Calculations on HfMg2Pt3 in P4/mmm with r2SCAN yield a formation enthalpy of -0.98 eV per atom. With LDA, we obtain for MgCd2S2Se in I-4m2 a formation enthalpy of -0.90 eV per atom.